First-principles data

hexagonal Ni3Sn, Ga dopant on a Sn site, 1-in-6 replacement
functional: DFT (r2SCAN)
near-Fermi-level density of states (DOS, window half-width ≈ 0.4 eV): 0.852 states/eV per atom

ScRu3Sn2(10-10) surface (P-3m1, #164), film 3.9 angstroms in thickness
functional: BEEF-vdW
near-Fermi-level density of states (DOS, window half-width ≈ 0.2 eV): 1.076 states/eV per atom